| Compound | Symmetry | System | Method | Remark | Result |
|---|---|---|---|---|---|
| VAsO5 (vanadyl arsenate) | No. 129 | - | rVV10 | doubtful: two programs disagree under rVV10 | lowest zone-centre optic mode frequency (negative when imaginary) -96.73 cm^-1 |
| TiSi2-type titanium digermanide | - | +2% (100) biaxial strain, out-of-plane dimension fixed | HSE06 hybrid DFT | - | lowest zone-centre optic mode frequency (negative when imaginary) 92.05 cm^-1 |
| Al3AsSb2 | No. 156 | - | r2SCAN meta-GGA | - | lowest zone-centre optic mode frequency (negative when imaginary) 50.62 cm^-1; directionally averaged lattice thermal conductivity κL at 300 K 38.97 W/m·K; lattice thermal conductivity in the c direction at 300 K 34.41 W/m·K; lattice thermal conductivity (κxx + κyy + κzz)/3 at 300 K with one isotope per element 39.98 W/m·K |
| ordered Sn0.125Si0.875 | No. 25 | under 1 GPa pressure | r2SCAN meta-GGA | - | lowest zone-centre optic mode frequency (negative when imaginary) 86.17 cm^-1; directionally averaged lattice thermal conductivity κL at 300 K 45.64 W/m·K; lattice thermal conductivity (κxx + κyy + κzz)/3 at 300 K with one isotope per element 49.54 W/m·K |
| TiNiAs | P63/mmc | - | HSE06 hybrid DFT | - | lowest zone-centre optic mode frequency (negative when imaginary) -156.4 cm^-1 |
| ordered Mg0.5Cd0.5S | No. 123 | in the MgCdSe2 lattice | HSE06 hybrid DFT | - | lowest zone-centre optic mode frequency (negative when imaginary) -43.22 cm^-1 |
| ordered Sn0.25Ge0.75O | No. 6 | - | rVV10 | - | lowest zone-centre optic mode frequency (negative when imaginary) 35.12 cm^-1 |
| Ga2SbTe4 | No. 87 | - | GAM | - | lowest zone-centre optic mode frequency (negative when imaginary) -80.58 cm^-1 |
| GeTe2 (germanium ditelluride) | No. 164 | in the PtTe2 lattice | HISS | - | lowest zone-centre optic mode frequency (negative when imaginary) 114.6 cm^-1 |
| BaAu2ZnGa | I-4m2 | - | vdW-DF-cx | - | lowest zone-centre optic mode frequency (negative when imaginary) 59.32 cm^-1 |
| Rb2SeBr4 | No. 139 | - | HSE06 hybrid DFT | - | lowest zone-centre optic mode frequency (negative when imaginary) 29.84 cm^-1 |
| TiS2 (titanium disulfide) | No. 205 | - | r2SCAN meta-GGA | - | lowest zone-centre optic mode frequency (negative when imaginary) -100.5 cm^-1 |
| ordered AlP0.4As0.4Sb0.2 | No. 119 | - | PET-OMat-S (machine-learned potential) | - | lowest zone-centre optic mode frequency (negative when imaginary) 60.63 cm^-1; directionally averaged lattice thermal conductivity κL at 300 K 27.11 W/m·K; κL perpendicular to c at 300 K 33.02 W/m·K; lattice thermal conductivity (κxx + κyy + κzz)/3 at 300 K with one isotope per element 27.32 W/m·K |
| Hf2TaSn | No. 63 | - | MACE-MPA-0 (machine-learned potential) | - | lowest zone-centre optic mode frequency (negative when imaginary) 59.05 cm^-1 |
| YPd2Al3 | No. 191 | ε_biax = +1.5% in the (10-10) plane | HISS | - | lowest zone-centre optic mode frequency (negative when imaginary) 125.3 cm^-1 |
| Li3Ga | Fm-3m | -1.2% biaxial strain in the (110) plane | HSEsol | - | lowest zone-centre optic mode frequency (negative when imaginary) 210.9 cm^-1 |
| gamma′-tetranickel nitride | - | +2.4% (001) biaxial strain, out-of-plane dimension fixed | DFT (PBEsol) | - | lowest zone-centre optic mode frequency (negative when imaginary) 117.6 cm^-1 |
| Pt3Ag2Cu | P-3m1 | +1% uniaxial strain along [11-20] | r2SCAN meta-GGA | - | lowest zone-centre optic mode frequency (negative when imaginary) 32.18 cm^-1 |
| KFeF6 | No. 166 | - | B3LYP | - | lowest zone-centre optic mode frequency (negative when imaginary) 13.62 cm^-1 |
| SnSi8C | R3m | - | DFT (PBEsol) | - | lowest zone-centre optic mode frequency (negative when imaginary) 52.49 cm^-1 |
| Ti2ZnGe3 | Amm2 | +2% biaxial strain in the (100) plane, other dimensions held | PET-OMAD-S (machine-learned potential) | - | lowest zone-centre optic mode frequency (negative when imaginary) 76.96 cm^-1 |
| GaB3As2PSb | No. 8 | - | DFT-LDA | - | lowest zone-centre optic mode frequency (negative when imaginary) 118.6 cm^-1 |
| Cu2ZnSnS3Se | P1 | +2% uniaxial strain along [010], other dimensions held | PET-OMAD-S+D3(BJ) (machine-learned potential) | - | lowest zone-centre optic mode frequency (negative when imaginary) 64.78 cm^-1 |
| Sr2PdZnN | No. 123 | - | HSE12 | - | lowest zone-centre optic mode frequency (negative when imaginary) 44.70 cm^-1 |